Simulation summary

DD-PBE0 on HSE06 geometries run on zincblende gallium(III) phosphide, Ga monovacancy neighboring S replacing P (VGa–SP), charge -1, spin 1/2, about Cs symmetry, nucleus: P with 4 Ga at 2.36 to 2.38 Å, 3.95 Å from the atom with the most spin, mean of 2 alike (remark: the isotropic part lacks core polarization) finished: isotropic ³¹P hyperfine coupling a = 15.4 MHz, axial ³¹P hyperfine coupling b (A∥ = a + 2b) = 9.70 MHz